Calculated properties

Compound & Symmetry & Case & Method & Remark & Result & lab value \\
\hline
monoclinic ordered WS$_{1.25}$Se$_{0.75}$ & Pm & - & LDA & - & calculated smallest valence-to-conduction band gap at the same k-point 1.100 eV & - \\
orthorhombic Bi1 Ga1 Sn2 Y2 & Amm2 & - & PBE & - & atomic volume 26.8 Å^3/atom & - \\
tetragonal Ca1 O6 Sn2 Sr1 & P4/mmm & - & PBEsol & - & atomic volume 13.2 Å^3/atom & - \\
monoclinic Ge2 N8 Si3 Sn1 & Pm & uniaxial [001] strain of +2% & PBE & - & calculated smallest valence-to-conduction band gap at the same k-point 2.232 eV & - \\
TiWO5 & I4mm & on the lattice of SnWO5 & r2SCAN & - & calculated E$_{g}$ 1.02 eV & - \\
hexagonal C3 N3 Ta4 Ti2 & P$\bar{6}$2m & - & SevenNet-l3i5 (machine-learned potential) & - & formation energy per atom -0.79 eV/atom & - \\
ordered Sb$_{2}$S$_{1.5}$Se$_{1.5}$ & - & free-standing 2D crystal, biaxial in-plane strain ε = +1% & PBE & doubtful & largest Sb–ligand distance in the first coordination shell 3.192 angstrom & - \\
cubic iron monoarsenide & Fm$\bar{3}$m & - & PBE & not the ground state & net magnetization 1.08 Bohr magnetons per atom & - \\
dhcp copper & - & - & PBEsol & doubtful & average electron speed at the Fermi level 10.36 10⁵ m/s & - \\
AuInO3 & C2/c & - & SevenNet-0 (machine-learned potential) & - & wavenumber of the lowest-lying optical phonon at the Brillouin zone centre (negative if imaginary) 79.39 cm^-1 & - \\
tetragonal Ni1 O10 Sr4 V2 & I4/mmm & - & PBE+U & - & maximum local spin moment 1.590 μ_B & - \\
cubic Bi1 Mg2 & Fm$\bar{3}$m & - & r2SCAN & - & DOS near E$_{F}$ (about ±0.2 eV) 0.683 states/eV per atom; average electron speed at the Fermi level 7.262 10⁵ m/s & - \\
Pd4Co2Si3 & Amm2 & no spin & PBEsol & - & lattice parameter a 3.593 angstrom; b lattice parameter 10.29 angstrom; c lattice constant 6.239 angstrom; density 9.037 g/cm3; average nearest-neighbor distance ⟨d$_{NN}$⟩ 2.337 angstrom & - \\
tetragonal Ba3 P2 S1 Zn1 & P4/mmm & pressurized to 1 GPa & PBE+D3(BJ) & - & calculated E$_{g}$ 0.34 eV & - \\
Mo1 S1 Te1 & - & free-standing 2D crystal & PET-OMat-S (machine-learned potential) & - & mean in-plane stiffness (2D Young's modulus) 95.12 N/m & - \\
Ti2RhAl3 & Pmm2 & - & r2SCAN & doubtful: it includes the strain energy of another functional's geometry & formation energy per atom -0.59 eV/atom & - \\
rhombohedral Cr2 Cu1 Ga1 Se6 & R3 & uniaxial [0001] strain of +0.5% & HSEsol & - & net magnetization 0.45 Bohr magnetons per atom & - \\
Pt1 S1 Se1 & - & free-standing 2D crystal, lattice parameters set to SnSSe values & r2SCAN & - & calculated smallest valence-to-conduction band gap at the same k-point 1.591 eV & - \\
cubic magnesium telluride & Fm$\bar{3}$m & uniaxial [111] strain of +2% & PBE+D3(BJ) & - & lattice parameter a 5.895 angstrom; density 4.928 g/cm3; average nearest-neighbor distance ⟨d$_{NN}$⟩ 2.947 angstrom; shortest Te–neighbor distance in the first coordination shell 2.947 angstrom; largest Te–ligand distance in the first coordination shell 2.947 angstrom; mean ε$_{trans}$ -0.470 % & unstrained MgTe (wurtzite, P63mc): density = 3.85 g/cm³ \\
rhombohedral Fe1 N2 V1 & R$\bar{3}$m & - & PBE & - & DOS near E$_{F}$ (about ±0.2 eV) 0.859 states/eV per atom; average electron speed at the Fermi level 2.510 10⁵ m/s & - \\
hexagonal tantalum(IV) carbide & P6$_{3}$mc & - & PBEsol & - & DOS near E$_{F}$ (about ±0.4 eV) 0.370 states/eV per atom & - \\
monoclinic ordered Cd$_{0.75}$Zn$_{0.25}$Se & P2$_{1}$ & - & HSE06@PBE & - & calculated E$_{g}$ 1.54 eV & - \\
cubic In2 Li1 Sn1 & Fm$\bar{3}$m & - & r2SCAN & - & DOS near E$_{F}$ (about ±0.2 eV) 0.620 states/eV per atom & - \\
V3O7F & Cmmm & - & PBE+U & - & atomic volume 10.6 Å^3/atom & - \\
monoclinic N6 Nb4 Ti1 Zr1 & C2 & - & r2SCAN & - & atomic volume 10.8 Å^3/atom & - \\
tetragonal Br1 Cl1 Cs2 I4 Sn1 & I4mm & (001) biaxial strain, ε = +3% & MS2 & doubtful & directionally averaged hole effective mass (harmonic mean) 1.008 mₑ & - \\
tetragonal Hf1 O6 Sr2 Ti1 & P4/mmm & pressurized to 12 GPa & LDA & - & directionally averaged hole effective mass (harmonic mean) 1.131 mₑ & - \\
cubic perovskite CsCdF3 & Pm-3m & +3% biaxial strain in the (111) plane, other dimensions held & PBE & - & calculated E$_{g}$ 3.08 eV & - \\
Hf2GeSiO8 & Cmm2 & - & PBEsol & - & effective mass of electrons 0.63 mₑ & - \\
rhombohedral In1 N4 Sc1 Y2 & R$\bar{3}$m & - & PBE & without LO-TO splitting & maximum zone-center phonon frequency (no LO-TO splitting) 567 cm^-1 & - \\
In6Ga2Te3Se5 & Pm & +2% biaxial strain in the (001) plane, other dimensions held & HSE06@PBE & - & calculated smallest valence-to-conduction band gap at the same k-point 0.210 eV & - \\
monoclinic Pt1 Si3 W2 & Cm & - & PET-OMAD-S (machine-learned potential) & - & incompressibility 225 GPa & - \\